cyclo[CCCHCHCHCH](ads) → CCHCHCHCHC(ads) on Mo(110) | harmonic transition-state theory on rev-vdW-DF2 (remark: this method missed its lab check on barriers) | lg(k<sub>fwd</sub>/s⁻¹) at 200 °C: 4.4 | lg(k<sub>fwd</sub>/s⁻¹) at 300 °C: 5.8 | lg(k<sub>fwd</sub>/s⁻¹) at 400 °C: 6.8 | log10(k<sub>rev</sub>/s⁻¹) at 300 °C: 1.0
sinoite (Si<sub>2</sub>N<sub>2</sub>O), H interstitial paired with an O monovacancy, charge -2, C1 symmetry, local vibrational mode: the only one, mainly a stretch of Si-H | RPBE at r²SCAN's lattice | ω<sub>harm</sub>: 1824 1/cm
Rh at an W site in a-Ni<sub>55</sub>W<sub>45</sub>, average over sites | PBEsol on r²SCAN geometries (remark: not checked against measurements; a learned potential made the glass; only 1 site gave a value) | substitutional energy with respect to bulk rhodium and bulk tungsten: -0.06 eV
a-GaZnO (Ga:Zn = 1:1), O atom (bonded to 2 Ga and 1 Zn; 3.05 Å from the defect) at an O vacancy (charge +2; the missing O was bonded to 1 Ga and 2 Zn; nearest metals Ga at 1.8 Å, Zn at 2.1 Å, Zn at 2.2 Å, Ga at 3.2 Å and Zn at 3.5 Å) | LAK on r²SCAN geometries (remark: such values missed their lab check; a learned potential made the glass) | ¹⁷O quadrupole coupling constant (C_Q): 5.07 MHz
amorphous indium gallium zinc oxide with an atomic ratio of In:Ga:Zn = 4:2:3, O atom (bonded to 1 In, 1 Ga and 2 Zn; 2.77 Å from the defect) at an O vacancy holding one H (charge +1; as H on metal; the missing O was bonded to 1 In, 1 Ga and 2 Zn; nearest metals Zn at 1.9 Å, Zn at 2.0 Å, Ga at 2.9 Å, Ga at 3.0 Å and In at 3.7 Å) | r²SCAN (remark: not checked against measurements; a learned potential made the glass; includes a lasting rearrangement of the glass; without the cell's charged background, about 0.2 eV higher per unit of positive charge; with the core hole its sign may differ) | O 1s XPS binding energy shift (initial-state approximation) referenced to the mean of all O sites in the defect-free film: -0.14 eV | defect-induced initial-state shift in the O 1s binding energy of the same atom: -0.03 eV
gaseous Mg(OH)(OEt), name: ethoxo(hydroxo)magnesium | ωB97X-D3(BJ) | zero-point vibrational energy (ZPVE): 2.243 eV
W (110), bare, Mo(CO)6 adsorbed on a full inhibitor layer of CF3COOH (bound by CF3COOH → C2OF3* + O* + ½ H2; 3.4 per nm²), less one molecule per cell,, A = 1.48 nm² per cell | transition-state theory on rev-vdW-DF2//r²SCAN+rVV10 (remark: not checked against measurements; the adsorbed precursor has a lower state, perhaps behind a barrier; with estimated vibrations) | Arrhenius parameter E<sub>a</sub> of molecular desorption at 250 °C: 1.06 eV | log10(k<sub>des</sub>/s⁻¹) for molecular desorption at 150 °C: 6.9 | log10(k<sub>des</sub>/s⁻¹) for molecular desorption at 250 °C: 9.3 | log10(k<sub>des</sub>/s⁻¹) for molecular desorption at 350 °C: 10.9
nitrogen substituting for oxygen in amorphous InGaZnO<sub>4</sub> generated with a cooling rate of 3 K/ps, fourfold-coordinated O site, originally 1.96 Å from Zn, 2.02 Å from Ga, 2.19 and 2.26 Å from two In | HSE (remark: a learned potential made the glass; not checked against measurements, and a related check on crystals missed; a single hole may be bound too weakly; one site in one model) | (0/+1) donor level below the conduction band: 0.71 eV | (-1/0) acceptor level below the conduction band: 1.16 eV | (0/+1) donor level above the valence band: 1.78 eV | (-1/0) acceptor level above the valence band: 1.33 eV
SiHI<sub>2</sub>(ads) → SiI<sub>2</sub>(ads) + H(ads) on Si-terminated tetragonal MoSi<sub>2</sub>(112) | harmonic transition-state theory on optB88-vdW//rev-vdW-DF2 (remark: the same calculation in rev-vdW-DF2 missed its lab check on barriers; a pose with a barely broken bond is lower) | log10 of the reverse rate coefficient in s⁻¹ per surface site at 300 °C, for unit coverages of the reacting species: 5.3
zinc-blende InP, substitutional As impurity at the In site | DD-RSH-CAM | (+1/+2) double donor level above the valence band: 0.67 eV | (+1/+2) double donor level below the conduction band: 0.78 eV | (0/+1) donor level above the valence band: 0.97 eV | (0/+1) donor level below the conduction band: 0.48 eV
CoAl (Pm-3m), free-standing 1.2 nm thick (110) film, 6 atomic layers, with 8.9 N atoms/nm² adsorbed in an ordered layer on the top face, 300 K, current along [001], by projection on atomic spheres | GGA-PBEsol (remark: the adsorbed layer is unstable against desorbing as molecules) | G<sub>ads</sub>/G<sub>total</sub> (ballistic, adsorbed N): 4.7 % | relative contribution of atomic layer 1 from the top (aluminum and cobalt) to the ballistic conductance: 18.8 % | relative contribution of atomic layer 2 from the top (aluminum and cobalt) to the ballistic conductance: 14.0 % | relative contribution of atomic layer 3 from the top (aluminum and cobalt) to the ballistic conductance: 11.4 % | relative contribution of atomic layer 4 from the top (aluminum and cobalt) to the ballistic conductance: 10.8 % | relative contribution of atomic layer 5 from the top (aluminum and cobalt) to the ballistic conductance: 15.1 %
a (001) superlattice of rutile TiO2 and GeO2, 5 and 1 cation planes in turn, stress-free, space group C2/m, the ideal rutile cell's axes a ≤ b | GGA-PBEsol (remark: not checked against measurements) | a-axis lattice constant: 4.568 Å | cell parameter along the b axis: 4.568 Å | lattice parameter c: 2.935 Å | cell volume per formula unit: 30.62 Å^3 | maximum deviation of the cell angles from 90°: 0.2 deg
gaseous [InHCl2]2 | PBE0-D3(BJ) | μ: 0.06 D | HOMO energy, E<sub>HOMO</sub>: -8.91 eV | calculated HOMO-LUMO separation: 7.14 eV | ZPE: 46.3 kJ mol⁻¹ | molar entropy under standard conditions of pressure, 298 K: 455 J/(mol K) | calculated harmonic wavenumber of the strongest IR absorption band: 449 1/cm
diamond (C), Co interstitial, 1×10²⁰ cm⁻³ of defects in the -1 charge state, neglecting phonon-carrier scattering | r²SCAN + T-matrix and Boltzmann transport (remark: this method missed its lab check on dopants that give free carriers) | 300 K lattice thermal conductivity with phonon MFPs boundary-limited to 20 nm: 55.3 W/(m·K) | 300 K lattice thermal conductivity with phonon MFPs boundary-limited to 100 nm: 126 W/(m·K) | 300 K lattice thermal conductivity with phonon MFPs boundary-limited to 1000 nm: 202 W/(m·K)
HfZrO<sub>4</sub> (P-1, No. 2), substitutional Ti impurity at the Zr site, ordered alloy | r²SCAN | Bader charge of the Ti atom in charge state 0: 2.35 e | Bader charge of the Ti atom in charge state -1: 2.05 e | Bader charge of the Ti atom in charge state -2: 1.73 e
fluorinated monoclinic HfO2(001), with 7.6 bridging F per nm², O atom (bonded to Mo, and to Hf of the surface) of intact adsorbed MoO2Cl2, coverage 0.95 per nm² | r²SCAN ΔSCF on r²SCAN+rVV10 geometries (remark: its lab check passed, but had no case like this; one of several forms of this termination; the surface is metastable, as it has a lower form; partly dissociated, with a bond stretched by over 18%) | O 1s binding energy (referenced to the vacuum level of the adsorbate-free surface, calibrated to one measured line): 536.90 eV | XPS chemical shift of O 1s from the substrate component: 0.46 eV | ΔBE_initial(O 1s) vs. substrate peak: 0.71 eV | screening component of the substrate-referenced oxygen 1s binding-energy shift: -0.25 eV
zinc-blende GaAs (F-43m, No. 216), gallium–arsenic divacancy, charge -1, spin 1/2, about Cs symmetry, nucleus: Ga with 3 As at 2.40 to 2.41 Å, 4.24 Å from the atom with the most spin, mean of 2 alike | DD-PBE0 on HSE06 geometries (remark: this charge is never the stable one) | site spin magnetisation (Voronoi-cell integration): 0.093 electrons
gas-phase dissociative ionization e⁻ + MoCpH(CO) → MoCp(CO)⁺ + H + 2 e⁻ | PBE0-D3(BJ)//ωB97X-D3(BJ) (remark: not checked against measurements) | thermodynamic threshold (T = 0 K): 9.00 eV
gas-phase reaction between CuCl and SiF<sub>2</sub> yielding the insertion product Cu(SiClF<sub>2</sub>) | CCSD(T)//ωB97X-D3(BJ) (remark: the same calculation in ωB97M-V missed its lab check on transition metals' reaction enthalpies) | enthalpy of reaction at 298 K: -172.5 kJ mol⁻¹
gas-phase reaction Cd(OMe)2 → Cd(OMe) + OMe | CCSD(T)//PBE0-D3(BJ) (remark: not checked against measurements) | bond dissociation enthalpy at 298 K: 278.7 kJ mol⁻¹
a-InGaO (In:Ga = 3:1), O atom (neighbours In at 2.07 Å (which has 6 O), In at 2.23 Å (6 O), In at 2.34 Å (6 O), In at 2.60 Å (6 O)), non-defective cell, melt-quench realization 2, spectrum broadened by 1 eV, photon energies calibrated using the experimental ZnO peak | LAK with a full core hole on r²SCAN geometries (remark: not checked against measurements; a learned potential made the glass) | O K-edge XAS peak cross-section (1st of 2 peaks): 0.96 Mb | O K-edge absorption cross section at the 2nd of 2 peaks: 0.79 Mb
CHOH(a) → CH(a) + OH(a), TiN(100), N/Ti termination | r²SCAN+rVV10//rev-vdW-DF2 (remark: not checked against measurements) | reaction energy E<sub>rxn</sub>, non-interacting separate adsorbates: -0.80 eV
gaseous AlMe2(NHMe), name: dimethyl(methylamido)aluminium | B2GP-PLYP-D3(BJ)//ωB97X-D3(BJ) (remark: not checked against measurements) | adiabatic ionisation potential (AIP): 8.21 eV
Si(100)-2×1 with the dangling bond of every dimer atom saturated by one F, etch step (*Si)2(*SiF)SiF + MeOH(g) → (*Si)2(*SiF)Si(OCH3) + HF(g) (MeOH replacing F), simulation cell of 1.18 nm² | r²SCAN+rVV10 | Si-O distance at the transition state (a bond that the reaction forms): 1.80 Å | F-H distance at the transition state (a bond that the reaction forms): 1.41 Å | oxygen–hydrogen separation in the transition state for the bond that breaks: 1.05 Å | silicon–fluorine separation in the transition state for the bond that breaks: 2.13 Å | lower limit on the imaginary-mode frequency ν<sub>i</sub> at the saddle point: 288 1/cm
BN (F-43m), Mg on B's site, charge +1, 2 unpaired electrons, no free-carrier scattering, 1e20 defects/cm³ | r²SCAN + T-matrix and Boltzmann transport (remark: this method missed its lab check on dopants that give free carriers; the defect's scattering is probably a little low; leaves out scattering by the defect's spin or reorientation; rough, as its spin state depends on the k-points; sensitive to a small gap between the defect's levels) | κ<sub>lat</sub>(200 K): 614 W/(m·K) | κ<sub>lat</sub>(400 K): 298 W/(m·K) | κ<sub>lat</sub>(600 K): 245 W/(m·K)
rearranged form of amorphous Si3N4 with F and NH, after replacing 3.4 N per nm² by 3 F each, surface area of 1.16 nm² per cell | r²SCAN+rVV10 (remark: a rebuilt layer, which a real surface needn't reach; one patch of a glass that a learned potential made) | E<sub>HOMO</sub> of the slab's top half (vs. vacuum level): -7.90 eV | E<sub>CBM</sub> − E<sub>vac</sub> for the slab's top half: -2.92 eV
bare Al(110) following chlorine adsorption, 8.9 × 10¹⁴ cm⁻² Cl added, surface area of 0.90 nm² per cell | r²SCAN+rVV10 (remark: a rebuilt layer, which a real surface needn't reach) | mean Bader charge of added Cl bonded to 1 Al: -0.82 e | mean Cl-Al bond distance for added Cl coordinated to 1 Al: 2.103 Å
gaseous Mo(NtBu)2(OH)2, name: bis(tert-butylimido)dihydroxomolybdenum | binary-encounter-Bethe (BEB) theory on Hartree-Fock orbitals with an ωB97M-V threshold (remark: not checked against measurements; Hartree-Fock's electronic state may differ from DFT's) | total electron impact ionisation cross-section at 70 eV: 31.4 Å² | total electron impact ionisation cross-section at 100 eV: 31.2 Å² | total electron impact ionisation cross-section at 200 eV: 25.4 Å² | total electron impact ionisation cross-section at 500 eV: 15.2 Å² | total electron impact ionisation cross-section at 1000 eV: 9.27 Å²
[VCl(OH)<sub>2</sub>(H<sub>2</sub>O)<sub>3</sub>] species in an aqueous medium, octahedral, S = 1 | ωB97M-V/SMD//B3LYP-D4 with 12 explicit outer waters | total charge on the outer waters from IAO population analysis: 0.08 e
OsAl (Pm-3m, No. 221), H trapped at a vacancy of Os, H adjacent to 1 Os and 4 Al | r²SCAN+rVV10 on rescaled r²SCAN geometries (remark: not checked against measurements) | vacancy trapping energy of interstitial hydrogen neglecting zero-point energy (positive when trapping is favorable): 0.82 eV | E<sub>b</sub>(H–vacancy) for interstitial H (positive = bound, incl. r²SCAN ZPE): 0.87 eV
bare (0001)-oriented ruthenium surface, Sn atom (in C6H18N3Sn; bonded to 3 N, and to Ru of the surface) of reacted Sn(NMe2)4 (split into C6H18N3Sn (on Ru) and C2H6N (on Ru)), surface coverage 0.99 nm⁻² | r²SCAN ΔSCF on r²SCAN+rVV10 geometries (remark: its lab check passed, but had no case like this; its calibration, in a metal, may not carry over; other products may be lower) | Sn 3d5/2 XPS peak position on a Fermi-referenced binding-energy scale calibrated with one measured line: 485.63 eV
OH-terminated α-cristobalite SiO<sub>2</sub>(101) with 4.9 single Si-OH groups per nm², band of the O-H stretch of weakly hydrogen-bonded OH bonded to Hf and Si (one mode per cell) at the reacting site after the step O-HfCl3* + N2H4 → O-HfCl2(NHNH2)* + HCl (earlier: HfCl4 binds at O-H and loses Cl as HCl), in-plane cell area of 1.6 nm² | rev-vdW-DF2 (remark: such values missed their lab check in r2SCAN+rVV10; the product may have lower forms) | harmonic vibrational wavenumber ν̃: 3492 1/cm